Simulation summary

Task: estimate the HSE06-D3(BJ) on r2SCAN+rVV10 geometries result for a bilayer of ZrSSe (Se-Zr-S from the bottom) on ZrSSe (S-Zr-Se from the bottom) sliding from AbC AcB to AbC BaC stacking (stacking listed bottom to top, anions in uppercase) (remark: not checked against measurements).
Answer: change in the electrostatic potential step (vacuum above minus below) -124.8 mV and switchable 2D polarization (half the magnitude of the change in the vertical dipole per area) 0.553 pC/m